With HSE06, we obtain for the complex formed by a Hf atom occupying an Al lattice site and a Ca atom occupying an Al lattice site (HfAl–CaAl) in α-Al₂O₃ in R3̄c, no. 167 (charge +1, spin 1/2, about C1 symmetry, nucleus: Ca with 6 O at 2.06 to 2.41 Å, part of the defect, 4.07 Å from the atom with the most spin) (remark: the isotropic part lacks core polarization) an isotropic ⁴³Ca hyperfine coupling a of -12.5 MHz and an axial ⁴³Ca hyperfine coupling b (A∥ = a + 2b) of -3.63 MHz.